Calculated properties

| Compound | Symmetry | System | Functional | Remark | Result |
|---|---|---|---|---|---|
| LaB6 | Pm-3m | (111) surface, 11.9 Å film | PW91 | - | DOS within ~0.2 eV of EF 0.124 states/eV per atom |
| dimanganese antimonide | P4/nmm | (100) surface plane, 9.7 Å film | PBEsol | not the ground state | vacuum work function 4.26 eV |
| Hg3Mg3Se5S | P31m | - | LDA | doubtful: the gap is so narrow that the bands may be inverted | harmonic mean of the directional hole effective masses 0.104 m_0 |
| Fe5Co intermetallic | Cmmm | (010) surface plane, 8.0 Å film | PBE | - | magnetization M 2.45 μ_B/atom |
| phenacite-type germanium nitride | - | (0001) surface plane, 4.7 Å film | PBE+D3 | doubtful: it includes the strain energy of another functional's geometry | specific surface energy 2.12 J m-2 |
| MoPb2 | P3112 | - | PBEsol | - | theoretical HOMO-LUMO gap 0.000 eV |
| PdAuIn8 intermetallic | C222 | - | PBE | - | DOS within ~0.4 eV of EF 0.464 states/eV per atom; E_mix (ref. AuIn4 and PdIn4, both Ccce) 0.012 meV/atom |
| hexagonal lithium phosphide | P63/mmc | S replacing P (S(P)), 1 in 6 | PBE+D3(BJ) | doubtful: it includes the strain energy of another functional's geometry | substitution energy E_sub -0.69 eV |
| lead cadmium telluride (PbCdTe2) | R3m | two-dimensional structure, 1 layer | HSE06@PBE | - | ionization potential (IP) 5.96 eV |
| niobium rhenium germanide (NbReGe4) | C2/m | - | MACE-MPA-0 (machine-learned potential) | - | bulk modulus B 147 GPa |
| NbMoAl10 intermetallic | R-3 | - | PBE+rVV10L | - | DOS within ~0.4 eV of EF 0.234 states/eV per atom |
| berndtite (tin disulfide) | P-3m1 | - | PBEsol+D3(BJ) | - | V/N 21.1 Å3/atom |